Calculated properties

1. GeH2(OH)-GeH3 germanium cluster model with its Ge-Ge bond oxidized by H2O2 and NH3 in aqueous solution, +3 explicit H2O, [preassociated etchant] = 1 M, one-step oxidation: r2SCAN-D4/SMD//B3LYP-D4 (remark: this method missed its lab check) Gibbs energy of the reactant complex relative to the separated reactants (25 °C) 18.1 kJ/mol, Gibbs energy of the transition state relative to the separated reactants (2 Ge-O bonds form, Ge-Ge breaks, O-O breaks and H transfer, 25 °C) 66.1 kJ/mol, Gibbs energy of the product complex relative to the separated reactants (25 °C) -346.6 kJ/mol
2. α-cristobalite SiO2(101) with 4.9 single silanols per nm², band of the scissor of CH2 bonded to C and N (mixed with the scissor of CH2 bonded to two C; 3 modes per cell) at the reacting site after the step O-H* + SiMe3(NC4H8) → O-SiMe2(NC4H8)* + CH4, 1.6 nm² cell: rev-vdW-DF2 (remark: such values missed their lab check in r2SCAN+rVV10; the product may have lower forms) harmonic wavenumber (intensity-weighted mean) 1448 cm-1
3. transition state of the gas-phase reaction Ti(N(CH3)2)4 + SiH3NHSiH3 → Ti(N(SiH3)2)(N(CH3)2)3 + HN(CH3)2, singlet path, step 2 of 2; second reactant: a molecular model of an imide bridge; surface modeled: silicon nitride: ωB97X-D3(BJ) H-N distance (bond that the reaction forms) 1.12 Å, H-N Mayer bond order (bond that the reaction forms) 0.70
4. a 6-atom Mg cluster on Rh(111), unreacted with the surface: RPBE (remark: the same calculation in r2SCAN+rVV10 missed its lab check; a larger cell may hold a lower, longer shape; the program warned about an electronic state) energy of the heaped or upright form less the flat-lying form 1.08 eV
5. amorphous In-Ga-Zn oxide (In:Ga:Zn = 2:1:2), O atom (bonded to 3 In and 1 Zn at 2.02 to 2.24 Å), defect-free, quenched sample 6: HSE06 on r2SCAN geometries (remark: such values missed their lab check; a learned potential made the glass) quadrupole coupling C_Q of ¹⁷O 2.60 MHz
6. hafnium zirconate (Pc, monoclinic), complex of substitutional La on the Hf site and a vacant O site (La_Hf–Va_O), polar orthorhombic phase, Hf and Zr in alternate (001) planes, charge -3, on the O site with 2 Hf at 2.04 to 2.13 Å and 1 Zr at 2.17 Å, atom: Hf with 6 O at 2.07 to 2.30 Å, 2.1 Å from the defect: DFT (r2SCAN) (remark: the vacancy's electrons may be shared out unevenly) Bader charge of Hf (ground state) 1.99 e, change in the Bader charge of Hf (from the perfect crystal) -0.67 e
7. CCCHCHCO* dissociation to CCHCHCC* + O* at the (100) surface of iridium: optB88-vdW//rev-vdW-DF2 (remark: the same calculation in rev-vdW-DF2 missed its lab check) activation barrier from the adsorbed reactant 0.84 eV
8. gas-phase dissociative ionization e⁻ + InH2(SMe) → InH2 + SMe⁺ (rearranged) + 2 e⁻: ωB97M-V//ωB97X-D3(BJ) (remark: not checked against measurements) thermochemical threshold energy at 0 K 10.96 eV
9. gaseous SiMe(NH2), name: amido(methyl)silicon: G0W0@ωB97X-D3(BJ)//ωB97X-D3(BJ) binding energy of occupied level 1 (counted from the highest, with levels of like energy grouped) 8.5 eV, binding energy of occupied level 2 (counted from the highest, with levels of like energy grouped) 10.8 eV, binding energy of occupied level 3 (counted from the highest, with levels of like energy grouped) 12.3 eV, binding energy of occupied level 4 (counted from the highest, with levels of like energy grouped) 14.2 eV, binding energy of occupied level 5 (counted from the highest, with levels of like energy grouped) 17.0 eV
10. aqueous-phase scission of the Si-N linkage of the cluster Si(OH)2F-NHSiH3 (model for Si3N4) by HO2⁻, keeping the anion's O-O bond unbroken, 3 additional explicit water molecules, 1 M etchant, associative mechanism: ωB97M-V/C-PCM//B3LYP-D4 (remark: this method missed its lab check) Gibbs energy of the reactant complex relative to the separated reactants (25 °C) -25.2 kJ/mol, Gibbs energy of the first transition state relative to the separated reactants (Si-O forms, 25 °C) -0.7 kJ/mol, Gibbs energy of the first intermediate relative to the separated reactants (adduct, 25 °C) -22.9 kJ/mol, Gibbs energy of the second intermediate relative to the separated reactants (adduct, 25 °C) 9.5 kJ/mol, Gibbs energy of the third transition state relative to the separated reactants (Si-N breaks, 25 °C) 10.4 kJ/mol, Gibbs energy of the product complex relative to the separated reactants (25 °C) -44.5 kJ/mol
11. wurtzite gallium mononitride, substitutional Be on the Ga site (Be_Ga), charge 0, spin 1/2, about C3v symmetry, nucleus: N with 4 Ga at 1.95 Å, 2.99 Å from the atom with the most spin, mean of 3 alike: r2SCAN on HSE06 geometries (remark: in a test radical the isotropic part was over 25% off the all-electron value) isotropic ¹⁴N hyperfine coupling a 4.87 MHz, axial ¹⁴N hyperfine coupling b (A∥ = a + 2b) 2.84 MHz
12. elementary step SiH3CH3* → SiH2CH3* + H* on CoSi(100) (Co/Si termination, Si precoverage 13.7 nm⁻²), surface cell area 1.17 nm²: harmonic transition-state theory on r2SCAN+rVV10//rev-vdW-DF2 (remark: the same calculation in rev-vdW-DF2 missed its lab check on clean surfaces' barriers; the slab's lower magnetic state isn't used) log10 of the forward rate constant in s⁻¹ (200 °C) 5.8, log10 of the forward rate constant in s⁻¹ (300 °C) 6.8, log10 of the forward rate constant in s⁻¹ (400 °C) 7.5, log10 of the backward rate constant in s⁻¹ (300 °C, per site at unit coverages) -1.4, log10 of the reaction probability per collision from the gas (300 °C) -5.2
13. ZnTe (F-43m), Pb on Zn's site: DD-RSH-CAM distance from the Pb atom to its nearest neighbour, Te (charge +2) 2.82 Å, displacement of the Pb atom from the lattice site (charge +2) 0.12 Å, distance from the Pb atom to its nearest neighbour, Te (charge +1) 2.92 Å, displacement of the Pb atom from the lattice site (charge +1) 0.09 Å, distance from the Pb atom to its nearest neighbour, Te (charge 0) 2.96 Å, displacement of the Pb atom from the lattice site (charge 0) 0.39 Å
14. amorphous In-Ga-O with In:Ga = 3:1, In atom (bonded to 5 O; 2.76 Å from the defect) at interstitial H (charge -1; as H on metal; nearest metals In at 1.8 Å, In at 2.1 Å, In at 2.8 Å, In at 2.9 Å and In at 3.5 Å): DFT (r2SCAN) (remark: such values missed their lab check, which had only other elements; a learned potential made the glass; usually not the lowest form at this charge) quadrupole coupling C_Q of ¹¹⁵In -220 MHz, field-gradient asymmetry η 0.59
15. amorphous In-Zn-O with In:Zn = 2:1, In atom (with a share of the trapped electrons; neighbours O at 2.02, 2.06, 2.13 and 2.14 Å; nearest metal In at 3.05 Å; 3.73 Å from the defect) at an O vacancy (charge 0; the missing O was bonded to 3 In and 1 Zn; nearest metals In at 1.6 Å, Zn at 1.8 Å, In at 2.0 Å, In at 2.9 Å and In at 3.7 Å): LAK on r2SCAN geometries (remark: such values missed their lab check, which had only other elements; a learned potential made the glass; includes a lasting rearrangement of the glass) quadrupole coupling C_Q of ¹¹⁵In -285 MHz, field-gradient asymmetry η 0.79
16. bare AlSb(110) surface, reaction PH2C(CH3)3(g) → PHC(CH3)3* + H* (dissociative adsorption; PHC(CH3)3 goes to the Al atom and H to the Sb atom) at two bonded surface atoms (bare Al and bare Sb), 1.61 nm² surface cell: r2SCAN+rVV10 Bader charge of the reacting Sb atom at the transition state -1.27 e, Bader charge of the reacting Al atom at the transition state 1.87 e, Bader charge of the reacting P atom at the transition state 0.34 e, Bader charge of the reacting H atom at the transition state -0.10 e
17. cubic aluminium arsenide (F-43m, cubic), arsenic recoil atom, struck atom bonded to 4 Al, 32.6 eV transferred, single event, 144 atoms per cell, 0 K, initial momentum ~3° off [110] and 33° off the direction to a bonded atom, As lying 4.0 Å downrange at a lateral offset of 0.2 Å: RPBE on r2SCAN geometries (remark: not checked against measurements) energy stored in the relaxed damage 5.06 eV
18. elementary step CH2CCHC* → CHCCHC* + H* on the Si-terminated (210) surface of HfSi (cell with b < c < a): r2SCAN+rVV10//rev-vdW-DF2 (remark: the same calculation in rev-vdW-DF2 missed its lab check) activation barrier from the adsorbed reactant 1.47 eV
19. shorted capacitor of polar (Pca21) ZrO2 (001) on Ti-ended TiN(111) and under Mo(110), 8 cation planes thick, rock-salt TiN and bcc Mo strained to fit the film, abrupt single-domain model, polarization counted from cubic fluorite, polarized away from the top interface, at the interface that the polarization points toward: r2SCAN+rVV10 (remark: not checked against measurements; the film reconstructed here) distance from the film's outermost cations to the electrode's first plane 2.61 Å, buckling of the electrode's first plane 0.28 Å, Bader charge of the nearer half of the electrode 5.66 e/nm², mean Bader charge of the film's outermost O -1.42 e, greatest height of the film's O beyond its outermost cations 1.53 Å
20. cubic hafnium(III) nitride (Fm-3m, cubic), isolated 1.17 nm thick (111) slab, 9-layer slab, Hf-terminated on both sides: RPBE on rescaled r2SCAN geometries (remark: functionals differ widely on its moments) density of states at the Fermi level 0.554 states/(eV atom)
21. beta-trisilicon tetranitride, complex of substitutional B on the Si site and substitutional Mg on the Si site (B_Si–Mg_Si), charge -2, spin 1/2, about Cs symmetry, nucleus: Si with 4 N at 1.73 to 1.77 Å, 3.19 Å from the atom with the most spin, mean of 2 alike: DD-PBE0 on HSE06 geometries (remark: the isotropic part lacks core polarization) isotropic ²⁹Si hyperfine coupling a 2.97 MHz, axial ²⁹Si hyperfine coupling b (A∥ = a + 2b) -0.64 MHz
22. gas-phase dissociative electron attachment e⁻ + Ti(CH2Ph)Cl3 → Ti(CH2Ph)Cl2⁻ + Cl: ωB97M-V//ωB97X-D3(BJ) (remark: not checked against measurements) thermochemical threshold energy at 0 K 2.19 eV
23. SiBr3 adspecies on the Si termination of Mo5Si3(110): optB88-vdW//rev-vdW-DF2 (remark: the same calculation in rev-vdW-DF2 missed its lab check) formation energy (against HBr(g), SiH4(g) and H2(g)) -3.72 eV
24. OH-terminated amorphous InGaZnO4 (6.9 OH nm⁻²), band of the Si-H stretch of SiH2 bonded to N and O (the higher in wavenumber of 2 such; one mode per cell) at the reacting site before the step O-H* + O-SiH2(NHtBu)* → (O)2SiH2* + tBuNH2 (earlier: SiH2(NHtBu)2 binds at O-H and loses NHtBu as tBuNH2), cell area 1.2 nm²: r2SCAN+rVV10 (remark: one small patch, and a learned potential made the glass) mean length of the stretching bonds 1.477 Å, Cartesian force constant between the bond's two atoms (along the bond) 16.8 eV/Å²
25. SiBr(OH)3···H2O precursor complex on the gas-phase protolysis pathway to Si(OH)4 + HBr, 2S+1 = 1: ωB97M-V//ωB97X-D3(BJ) (remark: not checked against measurements) enthalpy at 298 K relative to the separated reactants -28.2 kJ/mol
26. reaction Mo(Cp)* → Mo(cyclo[CCHCHCHCH])* + H* on Mo/Si-terminated tetragonal MoSi2(110): RPBE//rev-vdW-DF2 activation barrier from the adsorbed reactant 1.07 eV
27. amorphous In-Ga-O with In:Ga = 1:1, Ga atom (bonded to 4 O; 2.56 Å from the defect) at interstitial H (charge -1; as a hydroxyl; nearest metals Ga at 2.3 Å, Ga at 2.6 Å, In at 2.6 Å, Ga at 2.6 Å and In at 2.7 Å): DFT (r2SCAN) (remark: not checked against measurements; a learned potential made the glass; metals trap two of the electrons, and in HSE06 such forms are almost never as stable as charge +1; includes a lasting rearrangement of the glass; without the cell's charged background, about 0.2 eV higher per unit of positive charge; with the core hole its sign may differ) initial-state Ga 1s binding-energy shift (relative to its element's mean in the defect-free film) 0.23 eV, initial-state Ga 1s binding-energy shift (relative to the same atom without the defect) 0.32 eV
28. reaction Ti(CH3CH(CH3)O)4* → Ti(CH3CH(CH3)O)3(CH3C(CH3)O)* + H* on Si-terminated C54-TiSi2(111) precovered with 13.2 H per nm², surface cell area 1.82 nm²: RPBE//rev-vdW-DF2 (remark: the surface itself rearranges; the layer has a lower arrangement that the search missed; the layer rearranges into a higher form than its reference, and a lower one may exist; the search may have missed a lower arrangement of the layer; may include a further rebuilding of the surface; the reactant is unbound in this method, so this means little) activation barrier from the adsorbed reactant 1.98 eV
29. Ce-doped polar orthorhombic HfO2 (Pca2₁) with Ce on 12.5% of cation sites, (001) epitaxial film, biaxial strain of 0%, alloy modelled by one Hf28Ce4O64 SQS, spatially uniform switching by oxygen transit through the metal planes, via Pbcm: r2SCAN+rVV10 (remark: not checked against measurements) switching barrier 164.0 meV per formula unit, energy of the reversed state relative to the start, with the dopants left in place -0.3 meV per formula unit, spontaneous polarization (half the charge switched along c) 71.4 μC/cm²
30. BeSe (F-43m), in tension along [100], other stresses relaxed: DFT (r2SCAN) (remark: past the first instability in r2SCAN) volume change (at 45% tensile strain) 35.6 %, volume change (at 47.5% tensile strain) 38.3 %, volume change (at 50% tensile strain) 41.0 %, volume change (at 52.5% tensile strain) 43.7 %, volume change (at 55% tensile strain) 46.2 %, volume change (at 57.5% tensile strain) 48.6 %
31. solid C15H30N3O6Sb (SMILES CCN(CC)C(=O)[O][Sb]([O]C(=O)N(CC)CC)[O]C(=O)N(CC)CC), molecular solid, R-3, 2 f.u. per primitive cell: rev-vdW-DF2 (remark: this method missed its lab check on differences between like compounds; this functional's sublimation energies depend on the pseudopotentials) sublimation enthalpy at 298 K 177.7 kJ/mol
32. Ga solute at the CSL-matched Mo(110)‖Ru(0001) interface, interfacial solute density of one atom per 1.05 nm², 15:16 surface cells in coincidence at 24.7°, ruthenium layer strained by 3% and 0.9%: DFT (r2SCAN) (remark: not checked against measurements; an idealized interface, with no sites tried inside the Ru) segregation energy from a substitutional site in bulk Mo (negative if bound) (most stable site) -0.46 eV